Computed values

HfO₂(1̄11) (monoclinic, chlorinated, terminal Cl 2.3/nm², bridging Cl 6.9/nm²), reaction Cl* + Hf(NEtMe)4 → NEtMe* + HfCl(NEtMe)3 (Hf(NEtMe)4 = tetrakis(ethylmethylamido)hafnium), 10 Pa gas pressure, 1.31 nm² cell / transition-state theory on r2SCAN+rVV10 (remark: not checked against measurements; includes the strain of a crowded layer) / Arrhenius activation energy for product desorption into the gas phase at 250 °C: 0.63 eV / log10 of the pre-exponential factor for product desorption in s⁻¹ at 250 °C: 17.4 / log10(k_des/s⁻¹) of the gaseous product at 250 °C: 11.3